Crystal & Space group & System & Functional & E$_{strained}$ − E$_{unstrained}$ [meV/atom] & Average in-plane stress (σ$_{xx}$ + σ$_{yy}$)/2 (tensile > 0) [GPa] \\
\hline
KSnFI$_{2}$ & P2$_{1}$/m & +1.5% biaxial strain parallel to (001) & rVV10 & 1.033 & 0.326 \\